DFT results

| compound | space group | case | theory | remark | result | experimental value |
|---|---|---|---|---|---|---|
| rhombohedral Co1 Ge1 Pd1 Si3 | R3m | - | GGA-PBEsol | - | elastic constant C33 179.0 GPa; elastic constant C44 43.84 GPa; Poisson's ratio (Hill average) 0.376; longitudinal speed of sound in a polycrystal 5.783 km/s; transverse speed of sound in a polycrystal 2.581 km/s; elastic Debye temperature 355.4 K | - |
| rhombohedral Ti | R-3m | [1-100] axis strained uniaxially by -1.6% | TM | - | theoretical band gap 0.00 eV | unstrained Ti (hexagonal): band gap 0 eV (a metal, no gap) |
| trigonal C1 Pb5 Si10 | P3m1 | - | r²SCAN | - | energy of formation 0.41 eV/atom | - |
| rhombohedral C6H18Cr2N12 | R-3 | - | r2SCAN+rVV10 | doubtful | hole mass (harmonic mean over directions) 6.425 m_e | - |